Within r2SCAN, Rh₃Au₂In₈ (Cmmm, #65) is found to have a CIELAB lightness of 77, a CIELAB red-green coordinate a* of 4, a CIELAB b* of 2 and a C* value in CIELAB color space of 4.
fluorite-type CoSi₂ was studied in r2SCAN, where its CIELAB lightness equals 57, its CIELAB red-green coordinate a* equals 3, its CIELAB b* equals -13 and its C* value in CIELAB color space equals 13.